At the r2SCAN level, Ag2MgSiTe4 (Pc) shows a G of 14 GPa and a Young's modulus of 38 GPa. According to PBEsol, the (1 0 0) surface plane of Be2Ge5N8 (P21/m) has an ionization potential (IP) of 5.63 eV. At the r2SCAN+D4 with the gap of HSE06, with independent particles level, Pt2ThS4 (I41/a) (gap: HSE06, wavelength: 248, period: 100, width: 30, height: 150) shows a Re(ñ) of the film at 248 nm of 2.81 and an imaginary part of the film's refractive index at 248 nm of 1.47. According to r2SCAN+rVV10, Cs2RbAsTe3 (C2/c) has an atomic volume of 42.9 Å^3/atom.